First-principles data

DFT-PBEsol run on In4AlAs2P3 [Imm2] finished: atomic volume = 25.4 Å3/atom
vdW-DF2 run on InGa3P2As2 [P3m1, no. 156], at 2 gigapascals (remark: without LO-TO splitting) finished: highest Γ-point phonon frequency = 336 cm-1